Simulation summary

* Ba2MnIr3O12 (space group R-3m): DFT (r2SCAN) states at the Fermi level 0.29 per eV per atom